CCSD(T)//ωB97X-D3(BJ) run on the gas-phase ligand exchange TiCl4 + SiH(CH3)3 → TiHCl3 + SiCl(CH3)3 (remark: not checked against measurements) finished: molar reaction enthalpy ΔrH at T = 298 K = 60.5 kJ mol⁻¹
ωB97M-V//PBE0-D3(BJ) run on gas-phase reaction Al(C2H5)2Br → Al(C2H5)(CH2)Br + CH3 (remark: not checked against measurements) finished: enthalpy change for the reaction at 298 K = 347.6 kJ mol⁻¹
ωB97M-V//ωB97X-D3(BJ) run on bimolecular oxidative-addition reaction between PtCl2(CO)2(g) and NH3(g) producing PtH(NH2)Cl2(CO)2(g) (remark: this method missed its lab check on transition metals' reaction enthalpies) finished: molar reaction enthalpy ΔrH at T = 298 K = 160.2 kJ mol⁻¹, Gibbs free energy of reaction at 100 °C and 1 bar = 212.2 kJ mol⁻¹, Gibbs free energy of reaction at 200 °C and 1 bar = 226.2 kJ mol⁻¹, Gibbs free energy of reaction at 300 °C and 1 bar = 240.1 kJ mol⁻¹, Gibbs free energy of reaction at 400 °C and 1 bar = 253.8 kJ mol⁻¹
optB88-vdW//PBE0-D3(BJ) run on gas-phase reaction vtms → Si(CH2)(CH3)2 + C2H4, vtms: vinyltrimethylsilane, SiC5H12 (remark: not checked against measurements) finished: enthalpy change for the reaction at 298 K = 206.5 kJ mol⁻¹
ωB97M(2)//PBE0-D3(BJ) run on gas-phase reaction SiMe3(NEt2) + H2O → SiMe3(OH) + HNEt2 (remark: not checked against measurements) finished: ΔH(298 K) of reaction = -48.7 kJ mol⁻¹
optB88-vdW//PBE0-D3(BJ) run on the gas-phase reaction Ru(Me-amd)2(CO)2 → Ru(Me-amd)(CO)2 + Me-amd, Me-amd: N,N'-dimethylacetamidinate (remark: not checked against measurements) finished: enthalpy change for the reaction at 298 K = 310.6 kJ mol⁻¹
ωB97M-V//ωB97X-D3(BJ) run on gas-phase oxidative addition Ir(C2H4)Cp + HCl → IrH(C2H4)CpCl (remark: this method missed its lab check on transition metals' reaction enthalpies) finished: molar reaction enthalpy ΔrH at T = 298 K = -189.1 kJ mol⁻¹, Gibbs free energy of reaction at 100 °C and 1 bar = -132.9 kJ mol⁻¹, Gibbs free energy of reaction at 200 °C and 1 bar = -117.8 kJ mol⁻¹, Gibbs free energy of reaction at 300 °C and 1 bar = -102.6 kJ mol⁻¹, Gibbs free energy of reaction at 400 °C and 1 bar = -87.5 kJ mol⁻¹
rev-vdW-DF2//PBE0-D3(BJ) run on the gas-phase reaction Al(CH3)ClI → Al(CH3)I + Cl (remark: not checked against measurements) finished: enthalpy change for the reaction at 298 K = 470.2 kJ mol⁻¹
r2SCAN+rVV10//PBE0-D3(BJ) run on gas-phase reaction Al(CH3CH(CH3)O)(N(CH3)2)2 → AlH(CH3CH(CH3)O)(N(CH3)2) + CH3NCH2 (remark: not checked against measurements) finished: enthalpy change for the reaction at 298 K = 170.4 kJ mol⁻¹
ωB97M-V//ωB97X-D3(BJ) run on metathesis reaction WOCl4 + Zn(C2H5)2 → WO(C2H5)Cl3 + Zn(C2H5)Cl in the gas phase (remark: not checked against measurements) finished: molar reaction enthalpy ΔrH at T = 298 K = -79.8 kJ mol⁻¹, Gibbs free energy of reaction at 100 °C and 1 bar = -79.8 kJ mol⁻¹, Gibbs free energy of reaction at 200 °C and 1 bar = -80.0 kJ mol⁻¹, Gibbs free energy of reaction at 300 °C and 1 bar = -80.3 kJ mol⁻¹, Gibbs free energy of reaction at 400 °C and 1 bar = -80.5 kJ mol⁻¹
CCSD(T)//ωB97X-D3(BJ) run on H + PtF6 → HF + PtF5 (abstraction, gas phase) (remark: the same calculation in ωB97M-V missed its lab check on transition metals' reaction enthalpies; strong spin-orbit coupling is left out) finished: molar reaction enthalpy ΔrH at T = 298 K = -388.8 kJ mol⁻¹
CCSD(T)//PBE0-D3(BJ) run on gas-phase reaction Se(OiPr)2 + NH3 → Se(NH2)(OiPr) + iPrOH (remark: not checked against measurements) finished: ΔH(298 K) of reaction = 1.7 kJ mol⁻¹
ωB97M-V//PBE0-D3(BJ) run on gas-phase reaction Ta(CH3O)5 → TaO(CH3O)4 + CH3 (remark: not checked against measurements) finished: enthalpy change for the reaction at 298 K = 369.0 kJ mol⁻¹
CCSD(T)//PBE0-D3(BJ) run on the gas-phase reaction Zr(MeCp)2Me(OMe) + H2O → Zr(MeCp)2Me(OH) + MeOH (remark: not checked against measurements) finished: ΔH(298 K) of reaction = 14.9 kJ mol⁻¹
rev-vdW-DF2//PBE0-D3(BJ) run on gas-phase reaction Al(N(CH3)2)2(dmap) → Al(N(CH3)2)2 + dmap, dmap: 1-dimethylamino-2-propoxide (remark: not checked against measurements) finished: enthalpy change for the reaction at 298 K = 491.1 kJ mol⁻¹
PBE0-D3(BJ)//ωB97X-D3(BJ) run on gas-phase proton-transfer reaction MoCl5 + CH3OH → Mo(CH3O)Cl4 + HCl (remark: the same calculation in ωB97M-V missed its lab check on transition metals' reaction enthalpies) finished: molar reaction enthalpy ΔrH at T = 298 K = -37.3 kJ mol⁻¹
ωB97M(2)//PBE0-D3(BJ) run on gas-phase reaction BF3 → BF2 + F (remark: not checked against measurements) finished: enthalpy change for the reaction at 298 K = 705.4 kJ mol⁻¹
r2SCAN-D4//PBE0-D3(BJ) run on the gas-phase reaction Sr(C5Me5)2 + H2O → Sr(C5Me5)(OH) + C5Me5H (remark: not checked against measurements) finished: ΔH(298 K) of reaction = 37.1 kJ mol⁻¹
ωB97M-V//PBE0-D3(BJ) run on the gas-phase reaction P(NMe2)3 + HF → PF(NMe2)2 + HNMe2 (remark: not checked against measurements) finished: ΔH(298 K) of reaction = -52.3 kJ mol⁻¹, reaction free energy at 298 K and 1 bar = -65 kJ mol⁻¹, reaction free energy at 500 K and 1 bar = -74 kJ mol⁻¹, reaction free energy at 700 K and 1 bar = -82 kJ mol⁻¹
r2SCAN-D4//ωB97X-D3(BJ) run on gas-phase proton-transfer reaction WOF4 + HCOOH → WO(HCOO)F3 + HF (remark: the same calculation in ωB97M-V missed its lab check on transition metals' reaction enthalpies) finished: molar reaction enthalpy ΔrH at T = 298 K = 21.0 kJ mol⁻¹
rev-vdW-DF2//PBE0-D3(BJ) run on gas-phase reaction AlH(CH3)I → Al(CH3)I + H (remark: not checked against measurements) finished: enthalpy change for the reaction at 298 K = 333.3 kJ mol⁻¹
r2SCAN-D4//ωB97X-D3(BJ) run on metathesis reaction ScCl3 + Si2H6 → ScHCl2 + SiH3SiH2Cl in the gas phase (remark: not checked against measurements) finished: molar reaction enthalpy ΔrH at T = 298 K = 143.5 kJ mol⁻¹
CCSD(T)//PBE0-D3(BJ) run on the gas-phase reaction Ru(EtCp)(dmpd) + H2 → Ru(EtCp)H + Hdmpd, dmpd: 2,4-dimethylpentadienyl (remark: not checked against measurements) finished: ΔH(298 K) of reaction = 294.8 kJ mol⁻¹
r2SCAN+rVV10//PBE0-D3(BJ) run on the gas-phase reaction cyclo[CH2CH2CH2CH2CH2CH2] → cyclo[CH2CH2CH2CH2CHCH] + H2 (remark: not checked against measurements) finished: enthalpy change for the reaction at 298 K = 122.9 kJ mol⁻¹